According to DFT (LDA), As4 Be1 Pb1 Si1 Zn1 [#82] has a density of states within about 0.2 eV of the Fermi level of 0.034 states/eV per atom.
At the DFT-PBEsol level, YNbN2 [P63/mmc] (+1.5% biaxial strain in the (0001) plane) shows a density of states within about 0.2 eV of the Fermi level of 0.015 states/eV per atom, an energy relative to the unstrained cell of 8.616 meV/atom and a mean in-plane stress, positive in tension of 7.562 GPa.